Calculated properties

| Compound | Case | Theory | Remark | Result |
|---|---|---|---|---|
| reaction Hf(MeCp)N* → HfN* + (MeCp)* on Hf/N-terminated HfN(100) | - | RPBE//rev-vdW-DF2 | DFT didn't follow the whole path | intrinsic activation energy of the surface step, from the adsorbed reactant 1.30 eV |
| NH3* → NH2* + H* on Rh(111) already carrying 9.9 × 10¹⁴ CO/cm² | A = 1.01 nm² | r2SCAN+rVV10//rev-vdW-DF2 | the same calculation in rev-vdW-DF2 missed its lab check on clean surfaces' barriers; the slab's lower magnetic state isn't used | intrinsic activation energy of the surface step, from the adsorbed reactant 2.09 eV; reverse activation barrier from the separately adsorbed products 1.06 eV; ETS − E(gas-phase reactant) 0.32 eV; transition-state energy relative to that on the clean surface, both referenced to the gas phase 0.20 eV |
| reaction Ru(chd)(CO)* → Ru(chd)* + CO* on Al/Ru-terminated RuAl(110) | chd: 1,3-cyclohexadiene | rev-vdW-DF2 | this method missed its lab check | intrinsic activation energy of the surface step, from the adsorbed reactant 0.38 eV |
| SiHCl3* → SiHCl2* + Cl* on Si-terminated CoSi2(111) with 16.1 Si/nm² preadsorbed | A = 1.12 nm² | optB88-vdW//rev-vdW-DF2 | the same calculation in rev-vdW-DF2 missed its lab check on clean surfaces' barriers | intrinsic activation energy of the surface step, from the adsorbed reactant 0.64 eV; reverse activation barrier from the separately adsorbed products 1.48 eV; ETS − E(gas-phase reactant) 0.17 eV |
| the reaction Si3H8* → SiH3SiH2SiH2* + H* on Si-terminated tetragonal MoSi2(112) precovered with 9.7 CO per nm² | 1.24 nm² cell | rev-vdW-DF2 | this method missed its lab check on clean surfaces' barriers; the surface itself rearranges; the layer rearranges into a lower form than its reference; the layer has a lower arrangement that the search missed; counts from the reactant's rearranged layer; the top may be too high, as its layer is in a higher form than the reactant's; may include a further rebuilding of the surface; the top lies below the separated reactants or products | intrinsic activation energy of the surface step, from the adsorbed reactant 0.78 eV |
| surface reaction Ta(CH3O)5(NH)* → Ta(CH3O)4(NH)* + CH3O* on the N termination of ε-phase TaN(10-11) | - | RPBE//rev-vdW-DF2 | - | intrinsic activation energy of the surface step, from the adsorbed reactant 0.02 eV |
| O2* → 2 O* on Cp-precovered Ir(211) (1.6 Cp/nm²) | A = 1.82 nm² | r2SCAN+rVV10//rev-vdW-DF2 | the same calculation in rev-vdW-DF2 missed its lab check on clean surfaces' barriers | intrinsic activation energy of the surface step, from the adsorbed reactant 0.02 eV; reverse activation barrier from the separately adsorbed products 2.81 eV |
| the reaction Ru(acac)2(CO)2* → Ru(acac)2(CO)* + CO* on Ru(0001) precovered with 5.7 NH per nm² | 1.59 nm² cell, acac: acetylacetonate | optB88-vdW//rev-vdW-DF2 | the same calculation in rev-vdW-DF2 missed its lab check on clean surfaces' barriers | intrinsic activation energy of the surface step, from the adsorbed reactant 0.22 eV |
| reaction Al(hfac)I2* → Al(hfac)I* + I* on Al/Cu-terminated θ-CuAl2(101) | hfac: hexafluoroacetylacetonate | rev-vdW-DF2 | this method missed its lab check | intrinsic activation energy of the surface step, from the adsorbed reactant 0.12 eV; ETS − E(gas-phase reactant) -1.76 eV |
| the reaction MoCl5* → MoCl4* + Cl* on Mo(321) precovered with 7.2 CO per nm² | 1.11 nm² cell | RPBE//rev-vdW-DF2 | the layer rearranges into a higher form than its reference, and a lower one may exist; it may split as it lands | intrinsic activation energy of the surface step, from the adsorbed reactant 0.30 eV |
| Si2Cl6* → SiCl2SiCl3* + Cl* on Si-terminated TaSi2(10-12) with 11.8 Si/nm² preadsorbed | A = 1.53 nm² | optB88-vdW//rev-vdW-DF2 | the same calculation in rev-vdW-DF2 missed its lab check on clean surfaces' barriers | intrinsic activation energy of the surface step, from the adsorbed reactant 0.70 eV; ETS − E(gas-phase reactant) -0.17 eV; transition-state energy relative to that on the clean surface, both referenced to the gas phase 0.14 eV |
| dissociation of adsorbed CH3C(O)CHC(CH2)O into CH3CCHC(CH2)O* and O* on Al-terminated Ni2Al3(10-11) | - | optB88-vdW//rev-vdW-DF2 | the same calculation in rev-vdW-DF2 missed its lab check | intrinsic activation energy of the surface step, from the adsorbed reactant 0.44 eV |
| dissociation of adsorbed MoF6 into MoF5* and F* on Si-terminated Mo5Si3(110) | - | r2SCAN+rVV10//rev-vdW-DF2 | the same calculation in rev-vdW-DF2 missed its lab check; the saddle is mainly another motion than the bond's breaking; further bonds break past the saddle | intrinsic activation energy of the surface step, from the adsorbed reactant 0.57 eV; ETS − E(gas-phase reactant) -1.68 eV |
| the reaction cyclo[C(CH3)(SiCl3)CHCHCHCH]* → (MeCp)* + SiCl3* on Si-terminated ZrSi2(021) (axes c < a < b) | - | rev-vdW-DF2 | this method missed its lab check; further bonds break past the saddle | intrinsic activation energy of the surface step, from the adsorbed reactant 1.38 eV; ETS − E(gas-phase reactant) 0.26 eV |
| the reaction CH3C(CH2)NCHCHN* → CH2C(CH2)NCHCHN* + H* on Al-terminated NiAl(100) | - | optB88-vdW//rev-vdW-DF2 | the same calculation in rev-vdW-DF2 missed its lab check | intrinsic activation energy of the surface step, from the adsorbed reactant 1.14 eV |
| AlH3(N(CH3)3)* decomposition to AlH3* and N(CH3)3* over Pt(111) | - | rev-vdW-DF2 | this method missed its lab check; the path may rise further; it probably has a faster way to split; only an estimate, as no saddle converged; further bonds break past the saddle | intrinsic activation energy of the surface step, from the adsorbed reactant 0.31 eV; ETS − E(gas-phase reactant) -0.18 eV |
| BHN(C(CH3)(NCH3))(CH3)* → Me-amd* + BH* on the Co(0001) surface | Me-amd: N,N'-dimethylacetamidinate | RPBE//rev-vdW-DF2 | - | intrinsic activation energy of the surface step, from the adsorbed reactant 0.64 eV |
| reaction Co(acac)2* → Co(CH3C(O)CHC(CH2)O)(acac)* + H* on Co/Si-terminated CoSi(100) precovered with 14.1 Si per nm² | 1.56 nm² cell, acac: acetylacetonate | optB88-vdW//rev-vdW-DF2 | the same calculation in rev-vdW-DF2 missed its lab check on clean surfaces' barriers; the surface itself rearranges; an adsorbed state may be short-lived | intrinsic activation energy of the surface step, from the adsorbed reactant 1.18 eV |
| reaction TiCpCl3* → TiCl3* + (Cp)* on Al-terminated Al3Ti(110) precovered with 5.0 C2H5 per nm² | A = 1.4 nm² | rev-vdW-DF2 | this method missed its lab check on clean surfaces' barriers; the program warned about an electronic state; the layer rearranges into a higher form than its reference, and a lower one may exist; a lower path, on which other bonds change too, may exist | intrinsic activation energy of the surface step, from the adsorbed reactant 3.76 eV; ETS − E(gas-phase reactant) 3.29 eV |
| dissociation of adsorbed SiHCl3 into adsorbed SiCl3 and H on the I-covered, Si-terminated NbSi2(10-12) surface (5.2 I nm⁻²) | A = 1.53 nm² | optB88-vdW//rev-vdW-DF2 | the same calculation in rev-vdW-DF2 missed its lab check on clean surfaces' barriers; the surface itself rearranges | intrinsic activation energy of the surface step, from the adsorbed reactant 0.96 eV |
| the reaction Al(N(CH3)2)2(Cp)* → Al(N(CH3)2)(Cp)* + N(CH3)2* on Al/Cu-terminated η2-CuAl(001) (axes b < c < a) | - | RPBE//rev-vdW-DF2 | an adsorbate's ring lies on the surface, and has nearly left its metal | intrinsic activation energy of the surface step, from the adsorbed reactant 0.32 eV |
| Si2H6(ads) → SiH3SiH2(ads) + H(ads) on Si-terminated tetragonal WSi2(112), N(CH3)2-precovered at 4.0 nm⁻² | A = 1.24 nm² | optB88-vdW//rev-vdW-DF2 | the same calculation in rev-vdW-DF2 missed its lab check on clean surfaces' barriers | intrinsic activation energy of the surface step, from the adsorbed reactant 0.73 eV; reverse activation barrier from the separately adsorbed products 1.41 eV; ETS − E(gas-phase reactant) 0.27 eV; transition-state energy relative to that on the clean surface, both referenced to the gas phase 0.35 eV |